Compound; Symmetry; System; Theory; Result
KCoMnAs2; I-4m2; (100) facet, slab thickness = 3.8 Å; DFT-PBEsol; E_vac − E_F 4.28 eV
titanium monosilicide; Cmmm; Si_Ti^{0} center, calculated in a cell of 32 atoms; DFT-PBEsol; average DOS within approximately ±0.4 eV of the Fermi level 0.605 states/eV per atom